DFT results

crystal; case; method; remark; activation enthalpy at 298 K (from separated reactants, triplet path) [kJ/mol]
gas-phase reaction Ru(C6H6) + Si(OH)(NH2)3 → RuH(OSi(NH2)3)(C6H6); "second reactant: a molecular model of a silanol on nitride; surface modeled: silicon nitride"; r2SCAN-D4//ωB97X-D3(BJ) (ωB97X-V for some structures); "not checked against measurements; another of the model's groups binds in the highest saddle, which may lie too low"; -39.3